Calculated properties

an isolated pair of neutral He and F atoms, lowest electronic state found, relative to the separate atoms by scalar-relativistic ωB97M-V (remark: not checked against measurements) => pair interaction energy at an interatomic distance of 1.2 Å 2.250 eV, pair interaction energy at an interatomic distance of 1.3 Å 1.464 eV, pair interaction energy at an interatomic distance of 1.4 Å 0.948 eV, pair interaction energy at an interatomic distance of 1.5 Å 0.607 eV, pair interaction energy at an interatomic distance of 1.6 Å 0.384 eV, pair interaction energy at an interatomic distance of 1.8 Å 0.146 eV
two-atom system of uncharged Zr and Tl in free space, lowest electronic state found, relative to the separate atoms by scalar-relativistic LDA (remark: not checked against measurements; lacks spin-orbit coupling, which matters here) => pair interaction energy at an interatomic distance of 1.1 Å 177.1 eV, pair interaction energy at an interatomic distance of 1.2 Å 116.4 eV, pair interaction energy at an interatomic distance of 1.3 Å 77.64 eV, pair interaction energy at an interatomic distance of 1.4 Å 52.12 eV, pair interaction energy at an interatomic distance of 1.5 Å 35.05 eV, pair interaction energy at an interatomic distance of 1.6 Å 23.33 eV
two-atom system of uncharged C and Rb in free space, lowest electronic state found, relative to the separate atoms by scalar-relativistic Hartree-Fock (remark: not checked against measurements) => pair interaction energy at an interatomic distance of 0.4 Å 939.0 eV, pair interaction energy at an interatomic distance of 0.45 Å 681.5 eV, pair interaction energy at an interatomic distance of 0.5 Å 507.8 eV, pair interaction energy at an interatomic distance of 0.6 Å 302.0 eV, pair interaction energy at an interatomic distance of 0.7 Å 190.1 eV, pair interaction energy at an interatomic distance of 0.8 Å 120.3 eV
two-atom system of uncharged Zr and Cs in free space, lowest electronic state found, relative to the separate atoms by scalar-relativistic PBE0 (remark: not checked against measurements) => pair interaction energy at an interatomic distance of 0.35 Å 8443.6 eV, pair interaction energy at an interatomic distance of 0.4 Å 5797.4 eV, pair interaction energy at an interatomic distance of 0.45 Å 4166.3 eV, pair interaction energy at an interatomic distance of 0.5 Å 3099.9 eV, pair interaction energy at an interatomic distance of 0.6 Å 1789.6 eV, pair interaction energy at an interatomic distance of 0.7 Å 1046.9 eV
two-atom system of uncharged Co and Ru in free space, lowest electronic state found, relative to the separate atoms by scalar-relativistic r²SCAN (remark: not checked against measurements) => pair interaction energy at an interatomic distance of 0.7 Å 540.5 eV, pair interaction energy at an interatomic distance of 0.8 Å 303.5 eV
two-atom system of uncharged Cu and Hf in free space, lowest electronic state found, relative to the separate atoms by scalar-relativistic ωB97M-V (remark: not checked against measurements) => pair interaction energy at an interatomic distance of 0.8 Å 403.8 eV, pair interaction energy at an interatomic distance of 0.9 Å 235.9 eV
two-atom system of uncharged Zn and Rh in free space, lowest electronic state found, relative to the separate atoms by scalar-relativistic ωB97M-V (remark: not checked against measurements) => pair interaction energy at an interatomic distance of 0.3 Å 8509.2 eV, pair interaction energy at an interatomic distance of 0.35 Å 5712.7 eV, pair interaction energy at an interatomic distance of 0.4 Å 3957.2 eV, pair interaction energy at an interatomic distance of 0.45 Å 2846.3 eV, pair interaction energy at an interatomic distance of 0.5 Å 2075.6 eV, pair interaction energy at an interatomic distance of 0.6 Å 1080.8 eV
an isolated pair of neutral Co and Zr atoms, lowest electronic state found, relative to the separate atoms by scalar-relativistic CCSD(T) (remark: not checked against measurements; less sure, as one determinant describes the pair poorly) => pair interaction energy at an interatomic distance of 1 Å 96.80 eV, pair interaction energy at an interatomic distance of 1.1 Å 56.42 eV, pair interaction energy at an interatomic distance of 1.2 Å 32.08 eV, pair interaction energy at an interatomic distance of 1.8 Å -1.795 eV